Simulation summary

PET-OMat-S (machine-learned potential) run on CoB in No. 63 finished: lowest Γ-point phonon frequency excluding acoustic modes (imaginary reported as negative) = 184.5 cm⁻¹